We ran r²SCAN on NaLa4Pd15 (space group R-3m) and found that its bulk modulus is 115 GPa.
When Ta3Sn (space group P4/nmm) is calculated with r²SCAN, the formation energy is 0.05 eV/atom.
We ran r²SCAN on a (10-10)-oriented surface of Cu5 N18 Zr12 (space group No. 189) and found that its surface energy is 1.71 J/m2.
When N2 O3 Zr3 (space group No. 63) (temperature: 1200) is calculated with PET-MAD, the difference between the largest and the smallest expansion along the cell's axes, from 300 K to 1200 K, in dynamics under a universal potential is 4.5 10⁻⁶/K.
We ran r2SCAN+rVV10 on Be7 Hg32 Se40 Tc1 (space group No. 81) and found that its shear modulus is 16 GPa and its Young's modulus is 44 GPa.
We ran r2SCAN+rVV10 on Ba1 C8 F3 K19 N16 O1 (space group No. 8) and found that its depth of the self-trapped hole's level is 2.14 eV and its hole self-trapping energy is 1.06 eV.
We ran r2SCAN, of the electrons alone, at long wavelengths on N11 Nd3 Si6 (space group No. 100) and found that its refractive index is 2.251 and its birefringence is 0.071.
We ran r2SCAN+rVV10 on CdIn10SnTe12Se6 (space group P1) and found that its density is 5.54 g/cm³, its energy above competing phases is 40 meV/atom and its cohesive energy is 3.04 eV/atom.
When In1 S1 Te1 (space group No. 14) is calculated with r2SCAN+rVV10, the net magnetic moment is 0.00 μB/atom.
When Al3 Gd4 In1 O16 Ta2 (space group No. 4) is calculated with HSE, the computed least direct gap is 2.45 eV.
We ran r²SCAN on a (311)-oriented surface of Mg1 O1 Y1 (space group No. 64) and found that its surface energy is 0.81 J/m2.
We ran r²SCAN on Ni5 Ta1 Te2 (space group No. 139) and found that its density is 8.96 g/cm³, its cohesive energy is 4.74 eV/atom and its states at Fermi level is 0.558 per eV per atom.
When Cu1 O13 S4 (space group No. 15) is calculated with r2SCAN+U+rVV10, the density is 2.99 g/cm³ and the energy above competing phases is 6 meV/atom.
We ran r²SCAN on Hf2 N13 Y9 (space group No. 123) and found that its net magnetic moment is 0.00 μB/atom.
When a (11-23)-oriented surface of low-temperature phase MnBi is calculated with r²SCAN, the work function is 4.21 eV.
When Cs4 Fe5 Ge4 O24 Si3 (space group No. 2) is calculated with r2SCAN+U (remark: the magnetic order is undecided), the magnetisation is 0.10 T and the lead of parallel spins over the best other order is -47 meV per magnetic atom.
We ran GGA-PBEsol on C1 Si3 V2 Zr3 (space group No. 193) and found that its net magnetic moment is 0.00 μB/atom.
We ran r²SCAN on a (112)-oriented surface of Ga5 Zn1 Zr2 (space group No. 119) and found that its work function is 4.15 eV.
We ran r²SCAN on Cu2 Ga1 Pd5 (space group No. 55) and found that its shear modulus is 56 GPa and its Young's modulus is 151 GPa.
We ran r²SCAN on Cu3Au-type Mn3Ge and found that its mean energy of a set of vacancies is 1.21 eV.
When B1 In1 Ti1 (space group No. 187) is calculated with r²SCAN, the bulk modulus is 127 GPa.
We ran r²SCAN on Pt9 Sn2 Ta1 (space group No. 164) (remark: with spin-orbit coupling) and found that its energy above competing phases is 45 meV/atom.
When B3 AlP is calculated with HSE, the computed least direct gap is 4.20 eV. Experimentally, AlP (F-43m) has a smallest direct gap of 3.62 eV (zincblende, 298 K).
When LiSc8(NH)(NH2)3F20 (space group P1) is calculated with r²SCAN, the formation energy is -3.08 eV/atom.